{"compound": "Cs2O8IBr", "space_group": "I-4m2", "method": "sX-LDA", "remark": "doubtful: the cell and its end members may not have kept one structure", "energy relative to the composition-weighted average of CsO4Br and CsO4I in their I41/amd forms [meV atom⁻¹]": 1.127}
{"compound": "TlGeSbI6", "space_group": "P312", "method": "vdW-DF2", "formation energy per atom [eV per atom]": -0.9}
{"compound": "Cs2SrCl4", "space_group": "I4/mmm", "method": "PBEsol+D3", "V/N [Å³ per atom]": 37}
{"compound": "HfZr2MoN4", "space_group": "P3m1", "method": "PBEsol", "formation energy per atom [eV per atom]": -1.4}
{"compound": "HfNi6Ga", "space_group": "P4/mmm", "method": "PET-OMat-S (machine-learned potential)", "lowest optical phonon frequency at Γ (imaginary shown as negative) [1/cm]": 121.9}
{"compound": "InGeGaSe3", "space_group": "Fmm2", "method": "LDA", "N(E) within ~0.4 eV of E_F [states/eV per atom]": 0.325}
{"compound": "ZrVNbN3", "space_group": "P3m1", "system": "on the lattice of ZrTiNbN3", "method": "PBEsol", "N(E) within ~0.2 eV of E_F [states/eV per atom]": 0.603}
{"compound": "Rb2LiYI6", "space_group": "Fm-3m", "method": "N12", "computed band gap E_g [eV]": 3.0}
{"compound": "Mg2ScAg", "space_group": "P4mm", "system": "on the lattice of Mg2ScCu", "method": "HSE06", "computed band gap E_g [eV]": 0.0}
{"compound": "calcium nitride", "space_group": "P-3m1", "system": "-1.2% biaxial strain in the (10-10) plane", "method": "HSE06", "c [Å]": 6.551, "volumetric mass density [g cm⁻³]": 2.879, "mean NN distance [Å]": 2.404, "shortest Ca–X distance (X in the first shell) [Å]": 2.333, "maximum distance from Ca to its first-shell neighbors [Å]": 2.816, "perpendicular strain ε_⊥ along the (10-10) normal [%]": 1.722, "measured": "unstrained Ca3N2 (β, pseudohexagonal): density 2.67 g/cm³ (theoretical density)"}
{"compound": "Mg3Y3PtSi2", "space_group": "P-62m", "method": "optB86b-vdW", "formation energy per atom [eV per atom]": -0.8}
{"compound": "ZrTiPtS6", "space_group": "P3m1", "method": "HSE06+D3(BJ)", "average electron effective mass [mₑ]": 0.65}
{"compound": "KSrSCl", "space_group": "R3m", "method": "PBEsol", "static dielectric constant ε_0": 8}
{"compound": "Ga3AlAs2P2", "space_group": "Pmm2", "method": "r2SCAN", "volumetric mass density [g cm⁻³]": 4.321, "mean NN distance [Å]": 2.395, "lattice parameter along the a axis [Å]": 3.936, "lattice parameter b [Å]": 3.936, "c [Å]": 11.11, "average nearest-neighbor distance at the 4-coordinate P site [Å]": 2.382}
{"compound": "MgCd2S2Se", "space_group": "I-4m2", "method": "PBEsol", "G_H [GPa]": 16.89, "aggregate Young's modulus Y (VRH) [GPa]": 46.12, "C11 [GPa]": 86.79, "C12 [GPa]": 36.73, "C13 [GPa]": 50.70}
{"compound": "GaAl2Sb3", "space_group": "P3m1", "system": "at 4 GPa", "method": "r2SCAN", "V/N [Å³ per atom]": 28}
{"compound": "Ta6MoRh", "space_group": "Cmmm", "system": "on the lattice of V6MoRh", "method": "r2SCAN", "N(E) within ~0.2 eV of E_F [states/eV per atom]": 0.422}
{"compound": "Ni2AuAg", "space_group": "Fm-3m", "method": "PBEsol", "V/N [Å³ per atom]": 14}
{"compound": "In2AlSb3", "space_group": "Cm", "method": "optPBE-vdW", "N(E) within ~0.2 eV of E_F [states/eV per atom]": 0.441}
{"compound": "Y2AlAg", "space_group": "Fm-3m", "method": "r2SCAN", "V/N [Å³ per atom]": 24}
{"compound": "YCuAu2", "space_group": "P4/mmm", "method": "TM", "N(E) within ~0.2 eV of E_F [states/eV per atom]": 0.571, "Fermi-surface average of v_F [10⁵ m/s]": 6.083}
{"compound": "HfV5", "space_group": "Cmmm", "system": "on the lattice of NbV5", "method": "r2SCAN", "N(E) within ~0.2 eV of E_F [states/eV per atom]": 1.594, "Drude plasma energy ħω_p averaged over directions [eV]": 5.413, "directionally averaged resistivity–mean free path product [10⁻¹⁶ Ω m²]": 5.633}
{"compound": "SrCa4CdS6", "space_group": "C2/m", "method": "TASK", "hole eff. mass (directional harmonic avg.) [mₑ]": 0.734}
{"compound": "NaLiAg2HfS4", "space_group": "P-42m", "system": "-1% biaxial strain in the (001) plane", "method": "PBEsol", "static dielectric constant ε_0": 7}
{"compound": "WMoGeSi3", "space_group": "P4/mmm", "method": "vdW-DF-cx", "N(E) within ~0.4 eV of E_F [states/eV per atom]": 0.143}
{"compound": "Pt4ZnGe2", "space_group": "P4/mmm", "method": "PBEsol", "remark": "without LO-TO splitting", "ω_max(Γ) [1/cm]": 242}
{"compound": "In3Al2P3As2", "space_group": "Imm2", "system": "on the lattice of In3Ga2P3As2", "method": "r2SCAN", "remark": "without LO-TO splitting", "ω_max(Γ) [1/cm]": 416}
{"compound": "D019 Fe3Ga", "system": "-0.8% uniaxial strain along [0001]", "method": "PBEsol+DMFT", "long-time d-shell moment in the paramagnet (maximum over sites) [μ_B]": 1.455, "maximum short-time (τ = 0) d-shell moment [μ_B]": 2.177, "QP mass enhancement": 3.754}
{"compound": "Ga3SeS2", "space_group": "P-1", "method": "rev-vdW-DF2", "remark": "doubtful: it includes the strain energy of another functional's geometry", "energy relative to the composition-weighted average of GaS and GaSe in their R-3m forms [meV atom⁻¹]": 2.270}
{"compound": "Zn4SnSe5", "space_group": "I4/mmm", "system": "on the lattice of Cd4SnSe5", "method": "r2SCAN", "lowest optical phonon frequency at Γ (imaginary shown as negative) [1/cm]": -118.0}
{"compound": "KSrP", "space_group": "F-43m", "method": "PBEsol", "average electron effective mass [mₑ]": 0.23}
{"compound": "V3Mo3Sb2", "space_group": "R32", "method": "HISS", "V/N [Å³ per atom]": 15}